Formula	Symmetry	System	Functional	Remark	Result
KCO<sub>2</sub>H	Cmcm	(100)-plane biaxial strain: +2%	r2SCANh	-	calculated bandgap energy 5.7 eV
C12H8Br2AuN4	P-1, no. 2	-	rVV10	doubtful: a missing or small moment may come from starting with too little spin, or none	DOS near E<sub>F</sub> (about ±0.4 eV) 0.104 states/eV per atom
Al2 Ca1 Te4	I422	(110)-plane biaxial strain: +1%	HSE06	-	a 8.164 Å; unit-cell edge length c 6.744 Å; density 4.467 g/cm³; ⟨d<sub>NN</sub>⟩ 2.746 Å; min. Te–1NN distance 2.629 Å; maximum distance from Te to its first-shell neighbors 2.634 Å
Cd1 Pb3 Se4	I4/mmm	-	TM	doubtful	Im(ñ) at 589 nm 2.546
tellurium	R-3	under 0.5 GPa	HSE06	-	dilatation ΔV/V -6.788 %
Au1 Fe4 Mo1	F-43m	(001)-plane biaxial strain: -2%	PBEsol	doubtful	density 11.93 g/cm³; ⟨d<sub>NN</sub>⟩ 2.434 Å; min. Au–1NN distance 2.713 Å; maximum distance from Au to its first-shell neighbors 2.859 Å; perpendicular strain ε<sub>⊥</sub> along the (001) normal 1.954 %
Ba2AgAuIn	Imm2	-	vdW-DF2	doubtful: it relaxed to a cell whose proportions differ from the given one's by over 8%	average volume per atom 36 Å^3/atom
Cs2Na2ZrSe4	C222	-	HSE06	-	calculated min. direct gap 3.606 eV
2H-copper aluminum oxide	-	+0.8% strain applied along the [11-20] axis	G0W0+BSE	-	BSE refractive index at 589 nm 2.637
CuV3O8	C2/m	-1% biaxial strain in the (010) plane	HSE06	doubtful: the result may have an error that comes from the set-up or the analysis	total magnetic moment per atom 0.0 μ_B/atom
Ti2SiGe	Pmmm	-	PBEsol	without LO-TO splitting	highest-frequency Γ mode without LO–TO splitting 369 cm-1
indium bismuthide	P-6m2	+2% uniaxial deformation along [0001], cell otherwise fixed	r2SCAN+D3(BJ)	doubtful: the k-mesh, or the interpolation on it, may be too coarse	DOS near E<sub>F</sub> (about ±0.2 eV) 0.502 states/eV per atom; energy relative to the unstrained structure 1.025 meV/atom; stress along the uniaxial loading direction (positive for tension) 1.556 GPa